{"formula": "aluminum monotelluride", "sg": "Fm-3m", "xc": "vdW-DF-C09", "average DOS within approximately ±0.2 eV of the Fermi level [states/eV per atom]": 0.451, "average band velocity magnitude at EF [10⁵ m/s]": 9.626}
{"formula": "MnCo", "sg": "Pm-3m", "xc": "HSE", "average DOS within approximately ±0.2 eV of the Fermi level [states/eV per atom]": 0.824, "spin polarization near the Fermi level [%]": -70.58, "maximum local spin moment [μ_B]": 4.017}